Within one-shot HSE06 on r2SCAN+rVV10 orbitals and geometries, a self-supporting (100)-cut sheet of tetragonal anatase (I41/amd) TiO2 made up of 3 layers of cations (before adsorption) (remark: not checked against measurements; these methods wrongly put other TiO2 phases below rutile) is found to have an energy of the crystal that it was cut from relative to the bulk rutile (P42/mnm) phase of -90.5 meV per cation.